DFT results

## KNa2P (space group R3m)
r²SCAN results
heat of formation: -0.39 eV atom⁻¹

## RbTlAu2Te2 (space group C2/m)
HSE03 results
computed electronic band gap: 0.00 eV

## Ti4PdInC2 (space group P-6m2)
HSE03 results
average volume per atom: 13.9 Å³/atom

## La2PtAg (space group P4/mmm)
GGA-PBEsol results
lowest Γ-point phonon frequency excluding acoustic modes (imaginary reported as negative): 50.92 cm^-1

## CsRb2NbSe3Te (space group Cm), uniaxial [010] strain of +3%, laterally clamped
DFT-LDA results
computed min. direct gap: 1.757 eV

## Rh3AsP (space group I212121)
optPBE-vdW results
heat of formation: -0.49 eV atom⁻¹

## ordered Ge0.6Si0.4 (space group I41/amd)
optB88-vdW results
average volume per atom: 22.6 Å³/atom

## HfCr2N (space group P4/nmm)
GGA-PBEsol results
bulk elastic modulus: 266 GPa

## CsKLi4LaAcAs4 (space group Cm)
GGA-PBEsol results
mass density: 4.583 g/cm3
average nearest-neighbor distance: 2.825 Å
unit-cell parameter a: 19.62 Å
b lattice parameter: 4.478 Å
lattice constant c: 7.769 Å
angle β between the conventional lattice vectors a and c: 113.3 °

## ordered MgS0.5Te0.5 (space group P3m1), at a pressure of 1 GPa
PBE0 results
computed electronic band gap: 3.07 eV

## HfTa3Si2 (space group Fmm2)
GGA-PBEsol results
remark: without LO-TO splitting
highest Γ-point phonon frequency: 418 cm^-1

## CrSeTe (space group P3m1)
r2SCAN+rVV10 results
density of states within about 0.2 eV of the Fermi energy: 0.432 states/eV per atom
average vF: 5.379 10⁵ m/s
spin polarisation near the Fermi level: 39.06 %
highest spin moment of any atom: 2.869 μ_B

## Hg3SSeTe (space group P3m1)
r²SCAN results
lowest Γ-point phonon frequency excluding acoustic modes (imaginary reported as negative): 15.28 cm^-1

## ScAuAg (space group I4mm), +2% uniaxial strain along [110]
DFT-LDA results
density of states within about 0.2 eV of the Fermi energy: 0.369 states/eV per atom
average vF: 5.443 10⁵ m/s
strain energy: 4.284 meV/atom
uniaxial tensile stress (negative in compression): 3.988 GPa

## Cu2CrAlO4 (space group C2/m)
r²SCAN results
G_VRH: 72.59 GPa
Young's modulus (Voigt–Reuss–Hill average): 191.9 GPa
Γ-point frequency of the computational cell's topmost phonon branch: 786.8 cm^-1
highest spin moment of any atom: 2.517 μ_B
Poisson's ratio (Voigt–Reuss–Hill average): 0.322
polycrystalline longitudinal sound velocity: 7.139 km/s

## ZnHfO3 (space group R3c), at the lattice parameters of ZnTiO3
r2SCANh results
computed electronic band gap: 5.79 eV

## silver gallium diselenide (AgGaSe2) (space group P-4m2), uniaxial [110] strain of +2.4%, laterally clamped
HSE results
computed electronic band gap: 0.83 eV
experiment: unstrained AgGaSe2 (chalcopyrite, I-42d): band gap = 1.82 eV

## CdZn5Se6 (space group P3m1)
r²SCAN results
remark: without LO-TO splitting
highest Γ-point phonon frequency: 242 cm^-1

## Ag2SiSe2Te (space group Cmc21)
r²SCAN results
remark: doubtful
lattice thermal conductivity at 300 K, averaged over x, y and z: 0.492 W m⁻¹ K⁻¹
κl,avg (300 K, no isotope scattering): 0.496 W m⁻¹ K⁻¹

## Mg6SeTe5 (space group R3)
MACE-MPA-0+D3(BJ) (machine-learned potential) results
remark: without LO-TO splitting
highest Γ-point phonon frequency: 266 cm^-1

## Li2Mg2SbAs (space group P4mm)
TASK results
remark: doubtful
CBM effective mass: 0.39 m0

## Zr3S5Se (space group R3)
r2SCAN+D3(BJ) results
heat of formation: -1.83 eV atom⁻¹

## FeRhCo4 (space group Amm2)
vdW-DF-C09 results
total magnetic moment per atom: 1.49 μB per atom

## Co3TlAl2 (space group P4/mmm)
DFT-LDA results
lowest Γ-point phonon frequency excluding acoustic modes (imaginary reported as negative): 87.90 cm^-1